Calculated properties

SiH₃N(CH₃)₂ adsorbed on a silicon-terminated C54 TiSi₂(111) surface already carrying 1.7 C₆H₆ per square nanometer, 1.82 nm² cell by RPBE//rev-vdW-DF2 (remark: the same calculation in rev-vdW-DF2 missed its lab check on clean surfaces) -> adsorption energy E_ads (negative = bound) -0.03 eV
TaCl5 adsorbed on a free monolayer of WS2, coverage 0.72 per nm², intact by rev-vdW-DF2//r²SCAN+rVV10 (remark: not checked against measurements) -> adsorption energy (negative if bound) -0.42 eV
SiH3CH2CHCH2 adsorbed on Co/Si-terminated CoSi2(110) by RPBE//rev-vdW-DF2 (remark: the same calculation in rev-vdW-DF2 missed its lab check) -> adsorption energy E_ads (negative = bound) -0.53 eV, formation energy referenced to gas-phase CH₄, SiH₄ and H₂ 2.84 eV
MoF₅ on Si-terminated Mo₃Si(110) with 8.9 preadsorbed Si atoms per nm², 1.35 nm² cell by optB88-vdW//rev-vdW-DF2 (remark: the same calculation in rev-vdW-DF2 missed its lab check on clean surfaces) -> adsorption energy E_ads (negative = bound) -1.99 eV
CO on Ge(111) terminated by one Cl atom per surface Ge atom, coverage 0.80 per nm², intact by rev-vdW-DF2//r²SCAN+rVV10 (remark: not checked against measurements) -> adsorption energy (negative if bound) -0.08 eV
N(CH₃)₂-precovered Mo(110) (4.5 N(CH₃)₂ per nm²) with adsorbed N₂, 1.12 nm² cell by RPBE//rev-vdW-DF2 (remark: the same calculation in rev-vdW-DF2 missed its lab check on clean surfaces) -> adsorption energy E_ads (negative = bound) -0.18 eV, shift in adsorption energy vs. the clean surface (positive if weaker) 0.60 eV
PH₃ adsorbate on Cl-modified α-cristobalite SiO₂(101) (Cl: 4.9 nm⁻²), coverage 0.61 per nm², intact by r²SCAN+rVV10 (remark: not checked against measurements) -> adsorption energy (negative if bound) -0.22 eV
adsorbed SiCl₄ on the silicon-terminated (111) surface of NiSi₂ already bearing 5.2 CH₂CHCH₂ per square nanometer, 1.15 nm² cell by r²SCAN+rVV10//rev-vdW-DF2 (remark: the same calculation in rev-vdW-DF2 missed its lab check on clean surfaces; the surface itself rearranges; the layer has a lower arrangement that the search missed; the search may have missed a lower arrangement of the layer) -> adsorption energy E_ads (negative = bound) -0.60 eV, shift in adsorption energy vs. the clean surface (positive if weaker) -0.17 eV
ZrCl4 adsorbed on bare ZrN(100), coverage 0.73 per nm², intact by vdW-DF2 (remark: the same calculation in r2SCAN+rVV10 missed its lab check) -> adsorption energy (negative if bound) -4.11 eV
Al(dmap)I2 adsorbed on Al/Cu-terminated η2-CuAl(001) (axes b < c < a), dmap: 1-dimethylamino-2-propoxide by optB88-vdW//rev-vdW-DF2 (remark: the same calculation in rev-vdW-DF2 missed its lab check; some starts fell apart, so it may be short-lived) -> adsorption energy E_ads (negative = bound) -2.56 eV, ΔE_form vs. solid Al and gaseous CH₄, H₂O, NH₃, HI, H₂ -2.12 eV
SiH2(NHtBu)2 adsorbed on Si(100)-(2×1), with one NH2 and one H on each dimer, and every NH2 on the same side of the row, coverage 0.42 per nm², intact by HSE06-D3//r²SCAN+rVV10 (remark: not checked against measurements) -> adsorption energy (negative if bound) -0.77 eV
CH₃ on Si-terminated NbSi₂(101̄2) with 9.1 Cl atoms per nm² preadsorbed, 1.53 nm² cell by r²SCAN+rVV10//rev-vdW-DF2 (remark: the same calculation in rev-vdW-DF2 missed its lab check on clean surfaces; the surface itself rearranges; the layer rearranges into a higher form than its reference, and a lower one may exist; the layer has a lower arrangement that the search missed; the search may have missed a lower arrangement of the layer; may include a further rebuilding of the surface) -> adsorption energy E_ads (negative = bound) -1.93 eV, shift in adsorption energy vs. the clean surface (positive if weaker) 0.59 eV
CH₂CHCH₂-precovered Rh(111) (3.0 CH₂CHCH₂ per nm²) with adsorbed CH₃CH(CH₃)OH, 1.01 nm² cell by r²SCAN+rVV10//rev-vdW-DF2 (remark: the same calculation in rev-vdW-DF2 missed its lab check on clean surfaces; the slab's lower magnetic state isn't used) -> adsorption energy E_ads (negative = bound) -0.80 eV
SiH4 adsorbed on Si-terminated PtSi(011) (axes b < a < c) precovered with 4.4 PF3 per nm², 1.58 nm² cell by RPBE//rev-vdW-DF2 (remark: the same calculation in rev-vdW-DF2 missed its lab check on clean surfaces; the layer rearranges into a lower form than its reference; the search may have missed a lower arrangement of the layer) -> adsorption energy E_ads (negative = bound) 0.18 eV, shift in adsorption energy vs. the clean surface (positive if weaker) 0.06 eV
ZrCl4 adsorbed on fluorinated anatase TiO2(001), with 4.7 terminal F per nm², coverage 0.78 per nm², intact by r²SCAN+rVV10 (remark: not checked against measurements; the real surface's reconstruction is left out) -> adsorption energy (negative if bound) -2.19 eV
RuCp2 adsorbed on GaAs(100)-(2×2), ending in As dimers with one H each, coverage 0.78 per nm², intact by r²SCAN+rVV10 (remark: not checked against measurements) -> adsorption energy (negative if bound) -0.65 eV
CH₂CHCH₂-precovered Ir(211) (1.8 CH₂CHCH₂ per nm²) with adsorbed H₂, 1.09 nm² cell by r²SCAN+rVV10//rev-vdW-DF2 (remark: the same calculation in rev-vdW-DF2 missed its lab check on clean surfaces; it may split as it lands) -> adsorption energy E_ads (negative = bound) -0.10 eV
Si₂H₆/GaN(0001) with NH₂ and NH₃ on the top-layer Ga atoms in a 3:1 ratio, coverage 0.95 per nm², intact by rev-vdW-DF2//r²SCAN+rVV10 (remark: not checked against measurements; the slab has an unscreened polarization field) -> adsorption energy (negative if bound) -0.28 eV
RuO₄/θ-TaN(0001) with a full monolayer of NH on the next-layer N positions, coverage 1.12 per nm², intact by rev-vdW-DF2 (remark: not checked against measurements; an idealized termination; a bond of the surface opens) -> adsorption energy (negative if bound) -2.29 eV
SiHF₃ on Si-terminated ZrSi₂(021) (cell axes c < a < b) by r²SCAN+rVV10//rev-vdW-DF2 (remark: the same calculation in rev-vdW-DF2 missed its lab check) -> adsorption energy E_ads (negative = bound) -0.25 eV, formation energy referenced to gas-phase HF, SiH₄ and H₂ -4.40 eV
RhF6 adsorbed on Al/Rh-terminated RhAl(110) precovered with 4.0 C2H5 per nm², 1.01 nm² cell by rev-vdW-DF2 (remark: this method missed its lab check on clean surfaces; the layer rearranges into a higher form than its reference, and a lower one may exist; an adsorbed state may be short-lived; it may split as it lands) -> adsorption energy E_ads (negative = bound) -6.78 eV
Ni(iPr-dad)2 adsorbed on Al/Ni-terminated NiAl(110) precovered with 7.3 CH3 per nm², 1.64 nm² cell, iPr-dad: 1,4-diisopropyl-1,4-diazabutadiene by r²SCAN+rVV10//rev-vdW-DF2 (remark: the same calculation in rev-vdW-DF2 missed its lab check on clean surfaces) -> adsorption energy E_ads (negative = bound) -0.79 eV, shift in adsorption energy vs. the clean surface (positive if weaker) 0.43 eV
CH₃CHCHN(CH₃)CH₃ on a NiSi(010) surface terminated by both Ni and Si atoms (indexed with b < a < c) by RPBE//rev-vdW-DF2 (remark: the same calculation in rev-vdW-DF2 missed its lab check) -> adsorption energy E_ads (negative = bound) -0.42 eV, formation energy referenced to gas-phase CH₄, NH₃ and H₂ 5.36 eV
EtCOOH adsorbed on bare monoclinic HfO2(-111), coverage 0.76 per nm², intact by ωB97M-V//r²SCAN+rVV10 (remark: at best metastable, as a reacted form is lower in r2SCAN+rVV10; a bond of the surface opens) -> adsorption energy (negative if bound) -2.04 eV